DFT results

Q: What does TM give for a neutral silicon vacancy (site 5 of 6) in Ir₃Ni₅Si₈ [Cm] (vs. pure elements, 32 atoms/cell) (remark: doubtful: it includes the strain energy of another functional's geometry)?
A: The defect formation energy is 3.32 eV.

Task: estimate the DFT (r2SCAN) result for P substituting for C (next to 4 Ge) in SnGe5C2 [Cm] (1 in 8).
Answer: mean density of states in a window of roughly ±0.4 eV centred on EF 0.116 states/eV per atom

Q: What does r2SCAN+D3(BJ)-ATM give for a neutral zirconium vacancy (site 3 of 3) in Zr₅P₂S₄ [R3̄m] (vs. pure elements, 33 atoms/cell)?
A: The defect formation energy is 5.70 eV.

Q: What does rev-vdW-DF2 give for In₂AlTeSe₂ [Cm]?
A: The directional harmonic mean hole mass ⟨1/mh*⟩⁻¹ is 0.173 m₀.